compound & space group & system & theory & remark & result \\
\hline
Ti₂MnFe & P4/mmm & - & r2SCAN meta-GGA & doubtful & DOS near EF (about ±0.2 eV) 0.608 states/eV per atom; mean Fermi speed 3.665 10⁵ m/s; spin polarisation in the vicinity of the Fermi level -52.15 %; Voigt–Reuss–Hill shear modulus 71.13 GPa; Hill-averaged Young's modulus 132.2 GPa; second-order elastic constant C11 184.0 GPa \\
CaPdAlSi₂(100) slab & I-4m2 & 6.1 Å film & HSE06 hybrid DFT & doubtful & DOS near EF (about ±0.2 eV) 0.382 states/eV per atom \\
NbMo₃(0001) slab & R-3m & 5.5 Å film & optB88-vdW & - & DOS near EF (about ±0.2 eV) 1.131 states/eV per atom \\
Ba₂LaO₃(010) slab & Immm & 10.6 Å film & HSE06 hybrid DFT & - & DOS near EF (about ±0.2 eV) 0.263 states/eV per atom \\
Zr2Ag3 & P4/nmm & (100) surface, 7.0 Å film & mBEEF & - & DOS near EF (about ±0.2 eV) 0.913 states/eV per atom \\
Fe6Ge2P & P-62m & - & r2SCAN meta-GGA & - & DOS near EF (about ±0.2 eV) 0.565 states/eV per atom; spin polarisation in the vicinity of the Fermi level -33.59 %; maximum spin magnetic moment on a single atom 2.601 μ_B \\
CaRhZn(010) slab & Pnma & 8.7 Å film & r2SCAN+SOC & - & DOS near EF (about ±0.2 eV) 0.374 states/eV per atom \\
Mg2ScZn & P4mm & (110) surface, 13.3 Å film & r2SCAN-L & - & DOS near EF (about ±0.2 eV) 0.766 states/eV per atom \\
Sr₂Pd₂Ga(100) slab & Immm & 8.6 Å film & r2SCAN+rVV10 & - & DOS near EF (about ±0.2 eV) 0.618 states/eV per atom \\
ZrTi₃C₂S₂ & P3m1 & - & DFT (PBEsol) & - & DOS near EF (about ±0.2 eV) 0.241 states/eV per atom; Voigt–Reuss–Hill shear modulus 139.3 GPa; Hill-averaged Young's modulus 335.8 GPa; second-order elastic constant C11 344.0 GPa; second-order elastic constant C12 96.29 GPa; second-order elastic constant C13 115.8 GPa \\
Mn₃Co₃Si₂(11-20) slab & R3m & 7.9 Å film & r2SCAN meta-GGA & - & DOS near EF (about ±0.2 eV) 0.289 states/eV per atom; spin polarisation in the vicinity of the Fermi level 56.38 %; maximum spin magnetic moment on a single atom 3.909 μ_B \\
Rh₃Ni(110) slab & Pmmm & 4.3 Å film & HSE06 hybrid DFT & - & DOS near EF (about ±0.2 eV) 0.463 states/eV per atom; spin polarisation in the vicinity of the Fermi level -40.84 %; maximum spin magnetic moment on a single atom 1.385 μ_B \\
InNiO₃(100) slab & Pnma & 10.6 Å film & r2SCAN meta-GGA & - & DOS near EF (about ±0.2 eV) 0.163 states/eV per atom; spin polarisation in the vicinity of the Fermi level 98.34 % \\
Zr₄SnC₂Se(11-20) slab & P-6m2 & 8.5 Å film & DFT (PBEsol) & - & DOS near EF (about ±0.2 eV) 0.500 states/eV per atom \\
iridium monosilicide (IrSi) & P2₁/c & - & r2SCAN meta-GGA & - & DOS near EF (about ±0.2 eV) 0.091 states/eV per atom \\
RuSn₂ & I4/mcm & - & HSE06 hybrid DFT & - & DOS near EF (about ±0.2 eV) 0.468 states/eV per atom \\